At the DFT (r2SCAN) level, ScMgRh2 (Fm-3m) shows an enthalpy of formation of -0.84 eV per atom.
At the r2SCAN+rVV10 level, Tl₃MnPa₂S₆ (C2/m, no. 12) shows an enthalpy of formation of -1.19 eV per atom.
At the r2SCAN+U level, CdV₂O(PO₄)₂ (Pnma, no. 62) shows an enthalpy of formation of -2.44 eV per atom.
According to DFT (r2SCAN), La₂GdV₂N₆ (I4/mmm, no. 139) has an enthalpy of formation of -1.54 eV per atom.
According to r2SCAN+rVV10, RbK2OI (P4/mmm) has an enthalpy of formation of -1.42 eV per atom.
According to DFT (r2SCAN), FeGe₃ (P1̄, no. 2) has an enthalpy of formation of 0.25 eV per atom.
According to r2SCAN+rVV10, CoTaSe₄ (Pmn2₁, no. 31) has an enthalpy of formation of -0.67 eV per atom.
According to r2SCAN+rVV10, CsDyCdTe₃ (Cmcm, no. 63) has an enthalpy of formation of -1.30 eV per atom.